First-principles data

1. aqueous cleavage of the Sn-O bond of Sn(OH)3-OZn(OH)(H2O)2 (a cluster model of an oxide of In, Ga, Zn or Sn, such as IGZO or ITO) by HF2⁻, 1 M etchant, 3 more waters treated explicitly, bond from the metal to the incoming group forms first: PBE0-D3(BJ)/SMD//B3LYP-D4 (remark: this method missed its lab check; the metal has fewer neighbors than in many solids, so may react far more easily than its film; the metal may hold too few waters; ωB97M-V's barriers on metals are below measured ones; forms with a further bridge, which can be much lower, were left out) Gibbs energy barrier at 25 °C (largest rise from the reactants or any minimum reached first, even off the path) 60.3 kJ/mol, log10 of the Eyring rate per bond in s⁻¹ (25 °C, 1 mol/L of etchant) 2.2